First-principles data

At the DFT-r2SCAN level, Zn7Pt4Ca3 (#12) shows a mean ε2 of the transitions between bands from 800 to 2500 nm of 50.0, a mean absorption of a small sphere in water from 700 to 1350 nm of 3.6 μm² per μm³ and a mean absorption of a small sphere in water from 400 to 700 nm of 22.4 μm² per μm³.
At the r²SCAN+rVV10 level, In5SnSb3Te (P1) (remark: without scattering by electrons) shows a lattice thermal conductivity along a at 300 K by the Boltzmann equation in r2SCAN of 5.62 W/(m K), a lattice thermal conductivity along b at 300 K by the Boltzmann equation in r2SCAN of 5.69 W/(m K), a lattice thermal conductivity along c at 300 K by the Boltzmann equation in r2SCAN of 5.67 W/(m K), a mean lattice thermal conductivity with one isotope of each element at 300 K by the Boltzmann equation in r2SCAN of 5.72 W/(m K) and a lattice thermal conductivity in its best direction at 300 K by the Boltzmann equation in r2SCAN of 5.77 W/(m K).
At the HSE06, with r²SCAN's spin-orbit correction level, InGeTe3 (#148) (wavelength: 980, thickness: 1500, diameter: 20, bias: 2, gap: HSE06, bands: hse06, hole mobility: 45) (remark: with an input set by hand) shows a computed band gap in the photodiode of 0.99 eV.
According to r²SCAN+U, Nb2Ti3Ni3Li4O16 (#8) has a bulk modulus of 137 GPa.
According to DFT-HSE06, Al2InN3 (#36) has a computed least direct gap of 3.51 eV.
At the DFT-r2SCAN level, GaZn3AgS5 (#1) shows a bulk modulus of 74 GPa.
At the r²SCAN+U level, Ba3CrO6 (Cmc21) shows a formation energy of -2.62 eV per atom.
According to DFT-r2SCAN, Hg3Pr7 (#186) has a shear modulus of 12 GPa and a Young's modulus of 34 GPa.
At the r²SCAN+rVV10 level, Bi2In5Te(111) (#140) shows a surface energy of 0.47 J/m².
According to DFT-r2SCAN, the (112) surface of V4O7 (P-1) has a work function of 4.93 eV.
According to DFT-r2SCAN, dolomite-type SrSnB2O6 (#148) has a magnetic moment of 0.00 μB per atom.
At the DFT-r2SCAN level, Hf4C3N (R-3m) shows a root-mean-square Fermi velocity of 8.55 10⁵ m/s, a plasma frequency along a of 5.19 eV, a plasma frequency along b of 5.19 eV and a plasma frequency along c of 3.59 eV.
According to Eliashberg theory (on r²SCAN's linear response, with PBEsol's spin-orbit correction), AlGa4Ir (#140) has a coherence length without defects in r2SCAN, with any correction for spin-orbit coupling of 29 nm, a product of λ and the phonons' mean square energy of 239 meV² and a logarithmic mean energy of the phonons that couple in r2SCAN, with any correction for spin-orbit coupling of 12.6 meV.
At the derived from AMSET without the carriers' screening of phonons (r²SCAN's bands fitted to HSE06's, with spin-orbit coupling), and from the phonons' Boltzmann equation (r²SCAN+rVV10) level, W3Se5S (#12) (temperature: 300) shows a peak figure of merit with holes at 300 K for the calculated lattice of 0.0196.
According to BSE on r²SCAN, Al2Zn3SeS5 (#146) has a linear dichroism of the S K edge of 0.09 Mb and a depth of the S K edge's first peak under the conduction band by the Bethe-Salpeter equation of 0.1 eV.
According to r²SCAN+rVV10, Bi3In3Ho10 (#189) has a width of the hyperbolic range of photon energy of 0.00 eV, a chroma C* of 2, a lightness L* of 75, a redness a* of 1, a yellowness b* of 1 and a least plasma energy over polarisations of 1.37 eV.
According to DFT-PBEsol, the (10-10) surface of TiCrC2 (P63/mmc) (no spin) has a work function of 4.04 eV.
At the DFT-r2SCAN level, Zn12Ni5Y2 (#166) shows a formation energy of -0.32 eV per atom.
According to r²SCAN+rVV10, PrGeO (#166) has a shear modulus of 54 GPa and a Young's modulus of 137 GPa.
According to Boltzmann equation in the hybrid HSE06, with Sb's mass set to 209, Au3Tm3Sb4 (#220) (temperature: 300, mass of: Sb, mass: 209.0) has a mean lattice thermal conductivity at 300 K by the Boltzmann equation in HSE06, with one element's mass changed of 1.33 W/(m K), a lattice thermal conductivity in its best direction at 300 K by the Boltzmann equation in HSE06, with one element's mass changed of 1.33 W/(m K), a lattice thermal conductivity in its worst direction at 300 K by the Boltzmann equation in HSE06, with one element's mass changed of 1.33 W/(m K), a ratio of the best direction's lattice thermal conductivity to the worst's at 300 K by the Boltzmann equation in HSE06, with one element's mass changed of 1.00, a mean lattice thermal conductivity with one isotope of each element at 300 K by the Boltzmann equation in HSE06, with one element's mass changed of 1.34 W/(m K) and a mean width of the phonons, as a share of their frequency, at 300 K by the Boltzmann equation in HSE06, with one element's mass changed of 1.42 %.
At the r²SCAN+U with independent particles and r²SCAN+U's gap, where absorption reaches 1 per μm level, wolframite-type manganese(II) molybdate (remark: by direct transitions alone, 0.16 eV above the indirect gap) shows a photon energy at which absorption reaches 1 per μm of 1.96 eV.
According to DFT-r2SCAN, the (001) surface of orthorhombic NaTaO3 (Pnma) has a surface energy of 1.32 J/m².
According to DFT-r2SCAN, CuMgAs (#216) has a magnetic moment of 0.00 μB per atom.
According to Meep, on r²SCAN with the gap of HSE06, T′-phase samarium copper oxide has a contrast of the mask's dense lines of 99.6 % and a mask's difference in best focus between two pitches of 24.6 nm.